First-principles data

r2SCAN+rVV10 shifted to the HSE06 gap gives C6H15ClN2O [P21] a direct-transition absorption onset at α = 1 × 10⁴ cm⁻¹ of 6.10 eV, a calculated onset energy in excess of the band gap E_g of 0.08 eV, a direct-transition absorption onset at α = 10 × 10⁴ cm⁻¹ of 6.65 eV, a direct contribution to the absorption coefficient at 589 nm of 0.00 per μm and a photovoltaic efficiency limit of a 0.5 μm film from direct optical transitions of 0.0 %.